Computed values

According to DFT (PBEsol), LaNiPtSn₂ (P4/nmm, No. 129) has a calculated VBM–CBM gap of 0.00 eV.